Simulation summary

| Crystal | Space group | System | Method | Remark | Isotropic part of the ²⁹Si hyperfine tensor [MHz] | Axial component b of the ²⁹Si hyperfine tensor (A∥ = a + 2b) [MHz] |
|---|---|---|---|---|---|---|
| Si | - | zinc on a lattice site, charge 0, spin 1, about C3v symmetry, nucleus: Si with 4 Si at 2.34 to 2.36 Å, 3.81 Å from the atom with the most spin, mean of 3 alike | PBEsol on HSE06 geometries | the ground state is unsure; sensitive to the k-mesh; the isotropic part lacks core polarization | -1.87 | -1.15 |
| quartz (SiO2) | No. 154 | nitrogen interstitial, charge -2, spin 1/2, about C1 symmetry, nucleus: Si with 4 O at 1.68 to 1.76 Å and 1 N at 1.73 Å, 1.73 Å from the atom with the most spin | HSE06 | this charge is never the stable one; the isotropic part lacks core polarization | 34.5 | -3.75 |
| 4H-SiC | P63mc | N on C's site next to O on C's site, 4H polytype, charge 0, spin 1/2, on the hexagonal site of C and the quasi-cubic site of C, about Cs symmetry, nucleus: Si with 3 C at 1.86 to 2.00 Å and 1 Si at 2.47 Å, 2.47 Å from the atom with the most spin | PBEsol on HSE06 geometries | this charge is never the stable one; the isotropic part lacks core polarization | -26.9 | -1.83 |
| β-Si3N4 | P63/m | N on Si's site, charge -2, spin 1/2, about C1 symmetry, nucleus: Si with 4 N at 1.72 to 1.77 Å, 2.8 Å from the atom with the most spin | PBEsol on HSE06 geometries | the isotropic part lacks core polarization | -9.37 | -2.61 |